According to r²SCAN with HSE06 band edges, O vacancy in Pb3GeO5 (space group P21) (site 2a at 0.12 0.69 0.89) has a number of singly occupied orbitals in the +2 charge state of 0.00, a number of singly occupied orbitals in the +1 charge state of 1, a number of singly occupied orbitals in the 0 charge state of 0.00, a number of singly occupied orbitals in the -1 charge state of 1 and a number of singly occupied orbitals in the -2 charge state of 0.00.
At the r2SCAN level, the (100) face of Ag$_{2}$BaGeS$_{4}$ (space group I$\bar{4}$2m, no. 121) (top layer 2 S, then BaAg$_{2}$Ge) shows a surface energy γ of 0.35 J/m2.
At the r²SCAN+rVV10 with HSE06 band edges level, the point defect Sb$_{Sn}$ in Ag$_{2}$S$_{2}$SnTe (space group Imm2, no. 44) shows a zero-phonon line for electron capture in charge state +1 of 0.51 eV, a Franck-Condon shift d$_{FC}$ for capture of an electron by a center of charge +1 of 0.23 eV, a mean phonon energy ħω for electron capture at q = +1 of 24 meV, a lower bound on the Huang–Rhys factor S for electron capture in charge state +1 of 9.6, a classical electron capture barrier ΔE$_{b}$ (initial charge +1) of 0.09 eV and a PL peak position for radiative electron capture by the +1 charge state of 0.28 eV.
According to r2SCAN, EuSn (space group Cmcm) has an atomic volume of 32.2 A^3/atom.
According to r²SCAN+rVV10 with HSE06 band edges, N on Te's site in Cu2CdGeTe2Se2 (space group C2) has an acceptor level (0/-) above E$_{v}$ of 0.04 eV and an acceptor level (0/-) below E$_{c}$ of 0.75 eV.
According to r²SCAN with HSE06 band edges, Al on Mg's site in MgZn7Se8 (space group F-43m) (in the growth that favours it most) has a defect formation energy of the +1 charge state for E$_{F}$ at the valence band edge of -1.80 eV and a defect formation energy of the 0 charge state for E$_{F}$ at the valence band edge of 0.66 eV.
At the r2SCAN level, the (010) face of InAsO$_{4}$·H$_{2}$O (space group P$\bar{1}$, no. 2) (top layer H (out of OH), then O, H, O (out of OH) and In) shows a scalar surface stress ½ Tr f (positive if tensile) of 0.5 N/m.
At the r²SCAN with HSE06 band edges level, the point defect V$_{Si}$ in Mg$_{3}$N$_{4}$SiSr (space group I4$_{1}$/a, no. 88) shows a number of singly occupied orbitals in the +4 charge state of 0.00, a number of singly occupied orbitals in the +3 charge state of 1, a number of singly occupied orbitals in the +2 charge state of 0.00, a number of singly occupied orbitals in the +1 charge state of 1, a number of singly occupied orbitals in the 0 charge state of 0.00 and a number of singly occupied orbitals in the -1 charge state of 3.
According to r²SCAN+U, BiCaFeLaO$_{6}$ (space group Pc, no. 7) has an atomic volume of 13.4 A^3/atom.
According to r2SCAN, the (100) surface of ScCu4In (space group F-43m) (ending in Sc over 2 Cu) has a WF of 3.40 eV.
At the HSE06 level, the (10-10) surface of wurtzite BAs (space group P63mc) (ending in BAs over BAs, from the bulk band edges) shows an ionization potential of 4.89 eV.
At the HSE06 level, the (001) surface of Tl2Te3 (space group C2/c) (ending in Te over Tl, from the bulk band edges) shows an ionization potential of 4.61 eV.